Calculated properties

r2SCAN meta-GGA gives YPdAu4 in R3m (remark: without LO-TO splitting) a highest optical phonon frequency at Γ of 250 cm⁻¹.

DFT-LDA gives HfSi2C3 in P3m1 a ΔEf of -0.14 eV atom⁻¹.

DFT (PBEsol) predicts that NaSr2AcSe4 in P2/m has a transverse acoustic velocity vT in polycrystalline form of 2.224 km s⁻¹ and an elastic-constant Debye temperature TD of 237.5 K.

DFT-LDA gives ZrTiPt2Si2 in P-4m2 a volume per atom of 17.3 Å³ per atom.

r2SCAN-L gives Zn2SSe in I-42d (-0.5% biaxial strain in the (110) plane) a volume per atom of 21.1 Å³ per atom.

DFT (PBEsol) gives CuNi4Al5 in P4/mmm an elastic constant C33 of 214.3 GPa, an elastic constant C44 of 126.5 GPa and a Poisson's ratio νH in the Hill approximation of 0.304.

HSE06 hybrid DFT gives W2SeS2Te in Cm (-0.5% uniaxial strain along [001]) a calculated band gap of 0.94 eV.

DFT (PBEsol) gives Bi2ScAlO6 in R3 (-0.75% biaxial strain in the (0001) plane) a total (electronic + ionic) dielectric constant of 44.7.

vdW-DF-C09 gives AlIrF6 in R-3 a compression modulus of 76 GPa.

DFT-LDA gives Hg4SiGe3Te4 in P3m1 (-0.75% biaxial strain in the (0001) plane) a volume per atom of 24.6 Å³ per atom.

HSE12s gives KNa2SbS2Se2 in Fmm2 (remark: doubtful: it includes the strain energy of another functional's geometry) a mixing energy relative to Na3SbS2Se2 and K3SbS2Se2 in the Fmm2 structure of -20.80 meV/atom.

r2SCAN meta-GGA gives TlCdInCl6 in P312 (on the lattice of TlHgInCl6) (remark: without LO-TO splitting) a highest optical phonon frequency at Γ of 265 cm⁻¹.